{"formula": "Cu₃In(0001) slab", "sg": "P6₃/mmc", "case": "10.7 Å thick film", "xc": "r²SCAN+D3(BJ)", "density of states within about 0.2 eV of the Fermi level [states/eV per atom]": 0.341}
{"formula": "LaRhC₂", "sg": "P4₁", "case": "Ni incorporated on the Rh sublattice (Ni_Rh), 1 in every 8 substituted", "xc": "r²SCAN+rVV10", "calculated gap between filled and empty levels [eV]": 0.000}
{"formula": "Ti₃GaO", "sg": "Cmcm", "case": "Zr incorporated on the Ti sublattice (Zr_Ti) (site 2 of 2), 1 in every 18 substituted", "xc": "r2SCAN", "density of states within about 0.4 eV of the Fermi level [states/eV per atom]": 0.625}
{"formula": "MgZrSb(0 0 1) slab", "sg": "I4/mmm", "case": "7.4 Å thick film", "xc": "MS-B86bl", "remark": "doubtful: it includes the strain energy of another functional's geometry", "surface energy [J/m²]": 0.53}
{"formula": "WP2", "sg": "Cmc21", "case": "(100) surface, 6.3 Å film", "xc": "r²SCAN+SOC", "work function [eV]": 5.03}
{"formula": "Pb3Se2Br2", "sg": "P-1", "xc": "LDA", "electron effective mass [electron masses]": 0.25}
{"formula": "Sr₂AgAl(0 1 0) slab", "sg": "P2₁/m", "case": "9.3 Å thick film", "xc": "vdW-DF3-opt2", "density of states within about 0.2 eV of the Fermi level [states/eV per atom]": 0.819}
{"formula": "PtAu20Cu14", "sg": "R3", "xc": "PBEsol", "density of states within about 0.4 eV of the Fermi level [states/eV per atom]": 0.311}
{"formula": "Hf4C2AsSe", "sg": "P-6m2", "xc": "r²SCAN+SOC", "remark": "doubtful: it includes the strain energy of another functional's geometry", "formation energy [eV per atom]": -1.23}
{"formula": "NiBiTe(1 1 0) slab", "sg": "Pmn2₁", "case": "12.7 Å thick film", "xc": "HSE06", "work function [eV]": 4.56}
{"formula": "Ru₂Ni₂Cu(1 1 0) slab", "sg": "I4/mmm", "case": "3.7 Å thick film", "xc": "PBEsol", "calculated band gap [eV]": 0.00}
{"formula": "Zr₃Ni₄Ge₂Si₂", "sg": "Immm", "xc": "GAM", "volume [Å³ per atom]": 14.3}
{"formula": "ScHfP₂(101̄0) slab", "sg": "R3̄m", "case": "5.3 Å thick film", "xc": "optB88-vdW", "density of states within about 0.2 eV of the Fermi level [states/eV per atom]": 0.758}
{"formula": "TaMoN", "sg": "P4/nmm", "xc": "MN12-L", "density of states within about 0.4 eV of the Fermi level [states/eV per atom]": 0.252}
{"formula": "Cs₂Rb₂HgBi₂(112̄0) slab", "sg": "R3̄m", "case": "15.9 Å thick film", "xc": "HSE06", "ionization energy [eV]": 2.96}
{"formula": "MoBr₃", "sg": "Pmmn", "case": "neutral Br vacancy (V_Br) (site 3 of 4), calculated in a cell of 32 atoms", "xc": "HSE06", "remark": "doubtful", "calculated widest gap near the Fermi level [eV]": 1.763}